Simulation summary

r²SCAN gives Bi4O7 (#2) an n-type DOS effective mass of 1.6 mₑ, an effective density of states for electrons at T = 300 K of 4.9e+19 cm^-3, a ΔE to next CB of 0.90 eV, a m_h* of 3.2 mₑ, a hole density-of-states effective mass of 6.4 mₑ and an effective DOS N_v (T = 300 K) of 4.1e+20 cm^-3.

r2SCAN+rVV10 predicts that Cl5K2SnTl (#36) has a ⟨q_Bader⟩(K) of 0.88 e, a ⟨q_Bader⟩(Tl) of 0.70 e, a ⟨q_Bader⟩(Sn) of 1.31 e and a ⟨q_Bader⟩(Cl) of -0.75 e.

r²SCAN gives Ag4Ca2Ga5 (#71) a maximum ρλ over the transport axes of 35.2 ×10⁻¹⁶ Ω m².

r2SCAN with spin–orbit coupling gives BaFS2Sb (#2) a valence-band spin splitting of 0.00 meV, a valence-band spin-splitting coefficient α of 0.00 eV Å, a conduction band spin-splitting energy of 0.00 meV and a conduction-band spin-splitting coefficient α of 0.00 eV Å.

r2SCAN+rVV10 gives C11H24BrNO2 (#2) a rigidity modulus of 4.9 GPa, a modulus of elasticity of 13.0 GPa, a ν of 0.32, a density of 1.42 g/cm³, a bulk modulus under hydrostatic loading of 11.3 GPa and a universal anisotropic index of 1.7.

r²SCAN gives AgSr4Zn2 (#139) a maximum ρλ over the transport axes of 23.5 ×10⁻¹⁶ Ω m².

r²SCAN gives CoFeGe2Y (#119) a magnitude of C_Q(Co) of 28.3 MHz, a highest pure quadrupole resonance frequency of cobalt of 6.05 MHz, a V_zz at the Ge nucleus of 6.69 ×10²¹ V/m², a Ge-site field-gradient asymmetry parameter of 0.30, a magnitude of C_Q(Ge) of 31.7 MHz and a highest pure quadrupole resonance frequency of germanium of 5.24 MHz.

r²SCAN predicts that BaCu2F8 (#2) has a cell volume per atom of 14.0 A^3/atom.